Calculated properties

CrGaS2Br2 (Pmm2, no. 25), ultrathin sheet, number of layers: 2; DFT (PBE); maximum local spin moment 3.212 μB
Nb2VSnO8 (Imm2, no. 44); HSEsol; maximum local spin moment 2.330 μB
Heusler FeCo2In (Fm-3m); DFT (PBEsol); maximum local spin moment 2.797 μB
Gd3InN (Pm-3m, no. 221); DFT (PBE); maximum local spin moment 6.849 μB
NiSi2, (111) surface slab, thickness ≈ 12 Å, Ti substituted for the outermost Si; DFT (PBE); maximum local spin moment 0.116 μB
MnSb2F12 (P-1, no. 2); DFT-LDA; maximum local spin moment 4.829 μB
TiAlGa2O6 (R3, no. 146); DFT (PBEsol); maximum local spin moment 0.630 μB; ΔH_mix relative to AlGa3O6 (R3) and Ti3AlO6 (R3) 61.49 meV/atom
eskolaite (Cr2O3); DFT-LDA; maximum local spin moment 2.688 μB; vs observed: ordered moment = 2.76 μB (for Cr, extrapolated to 0 K)